First-principles data

Crystal	Space group	Case	Theory	Remark	Result
La2PdGe2	C2/m	(010) surface, 4.4 Å film	PBEsol	-	N(E) within ~0.2 eV of EF 0.658 states/eV per atom
Pd5SnTe2	I4/mmm	sheet, 1 layer	TASK	-	N(E) within ~0.2 eV of EF 0.384 states/eV per atom
Ca2In2Bi3(0 0 1) surface	#12	t_film = 10.5 Å	HSE03	-	N(E) within ~0.2 eV of EF 0.364 states/eV per atom
ZrCu3(0001) surface	#194	t_film = 6.3 Å	PBEsol	-	N(E) within ~0.2 eV of EF 0.962 states/eV per atom
TiNb3C2P2(11-20) surface	#156	t_film = 6.5 Å	r2SCAN	-	N(E) within ~0.2 eV of EF 0.563 states/eV per atom
ScIrGa(0 0 1) surface	#62	t_film = 7.5 Å	PBEsol	-	N(E) within ~0.2 eV of EF 0.828 states/eV per atom
MnPt7Si2(1 0 0) surface	#139	t_film = 7.9 Å	LDA	not the ground state	N(E) within ~0.2 eV of EF 0.608 states/eV per atom; spin polarization around the Fermi energy -0.79 %; maximum spin magnetic moment on a single atom 4.194 μ_B
La2WMoC3(0 1 0) surface	#8	t_film = 8.5 Å	PBEsol	-	N(E) within ~0.2 eV of EF 0.509 states/eV per atom
Y3CBi(1 0 1) surface	#127	t_film = 7.9 Å	vdW-DF-C09	-	N(E) within ~0.2 eV of EF 0.796 states/eV per atom
Ba4AgGe(0 0 1) surface	#15	t_film = 9.2 Å	r²SCAN+SOC	-	N(E) within ~0.2 eV of EF 0.911 states/eV per atom
IrGaAl4	I41/amd	(010) surface, 10.5 Å film	HSE06	-	N(E) within ~0.2 eV of EF 0.329 states/eV per atom
ZrGaSe(1 0 0) surface	#129	t_film = 3.7 Å	HSE06	-	N(E) within ~0.2 eV of EF 0.380 states/eV per atom
InAl8	I4/mmm	(100) surface, 13.2 Å film	LDA	-	N(E) within ~0.2 eV of EF 0.397 states/eV per atom
V2Pd3(0 0 1) surface	#63	t_film = 8.7 Å	MS-B86bl	-	N(E) within ~0.2 eV of EF 1.077 states/eV per atom
PtPd2Te6(11-20) surface	#148	t_film = 10.5 Å	r2SCAN	-	N(E) within ~0.2 eV of EF 0.424 states/eV per atom
MoPt5	#189	-	r2SCAN	-	N(E) within ~0.2 eV of EF 1.136 states/eV per atom
Ta3Al2(1 0 0) surface	#127	t_film = 10.4 Å	LDA	-	N(E) within ~0.2 eV of EF 0.732 states/eV per atom
MnFe3Co	Imm2	(100) surface, 6.0 Å film	LDA	doubtful	N(E) within ~0.2 eV of EF 1.738 states/eV per atom; spin polarization around the Fermi energy -4.07 %; maximum spin magnetic moment on a single atom 2.876 μ_B
YNiZnSi2	I-4m2	(100) surface, 3.9 Å film	r2SCAN	-	N(E) within ~0.2 eV of EF 0.335 states/eV per atom
CuAl5	P4/mmm	(101) surface, 13.6 Å film	r2SCAN	doubtful	N(E) within ~0.2 eV of EF 0.315 states/eV per atom
Au4GeBi2(1 1 0) surface	#11	t_film = 9.0 Å	PBEsol	-	N(E) within ~0.2 eV of EF 0.327 states/eV per atom
Rh2In3(0001) surface	#164	t_film = 10.9 Å	LDA	-	N(E) within ~0.2 eV of EF 0.555 states/eV per atom
Be2Re	-	thin (10-10)-oriented layer, ~11 Å thick	HSE06	-	N(E) within ~0.2 eV of EF 0.314 states/eV per atom
CoCu6Al(11-20) surface	#166	t_film = 10.1 Å	HSE06	-	N(E) within ~0.2 eV of EF 0.285 states/eV per atom; maximum spin magnetic moment on a single atom 1.987 μ_B